Computed values

Compound; System; Functional; Remark; Core-level O 1s binding energy (from the vacuum level of the adsorbate-free surface, calibrated to one measured line) [eV]; Core-level O 1s binding-energy shift (relative to the substrate's own line) [eV]; Initial-state part of the O 1s shift (relative to the substrate's own line) [eV]; Final-state (screening) part of the O 1s shift (relative to the substrate's own line) [eV]
amorphous SiO2 terminated with 2.1 OSiMe3 and 2.1 OH per nm²; "O atom (in CO; bonded to C) of reacted CO (turned into C2H3O (with CH3 from the slab, on Si)), coverage = 0.69/nm2"; r²SCAN ΔSCF on r²SCAN+rVV10 geometries; "its lab check passed, but had no case like this; one small patch, and a learned potential made the glass; the surface is metastable, as it has a lower form; other products may be lower"; 536.55; -1.04; -0.85; -0.19
amorphous HfO2 with 6.7 OH groups/nm²; "surface O atom (bonded to Hf, and to Si of the adsorbate; accepting an H bond from O; 1.2 Å below the adsorbate-free surface's top heavy atom) beside intact adsorbed SiCl2, coverage = 0.84/nm2"; r²SCAN ΔSCF on r²SCAN+rVV10 geometries; "its lab check passed, but had no case like this; one small patch, and a learned potential made the glass; a bond of the surface opens"; 534.90; 0.55; 0.12; 0.43